MnRu2Co (space group P3m1) | LDA (VWN) | density of states within about 0.2 eV of the Fermi level: 1.210 states/eV per atom | mean Fermi velocity: 3.225 10⁵ m/s | largest spin moment on one atom: 0.000 μB